## D019 Ir$_3$Mo, +1.5% uniaxial strain along [1-100]
HSE06 results
DOS near E$_F$ (about ±0.2 eV): 0.475 states/eV per atom
E(ε) − E(0): 5.385 meV atom⁻¹
uniaxial stress (tension positive): 8.298 GPa

## As$_3$Al$_5$N$_7$P (space group #156), on the lattice of In3Al5N7P
BEEF-vdW results
computed band gap E$_g$: 0.00 eV

## ZnCu$_2$MgO$_4$ (space group #25), Pmm2 order with 67% unlike pairs
PBEsol+DMFT results
computed band gap E$_g$: 3.04 eV

## ZrAl$_4$GeSe$_{10}$ (space group #38)
PBEsol results
mean atomic volume: 24.2 Å³ per atom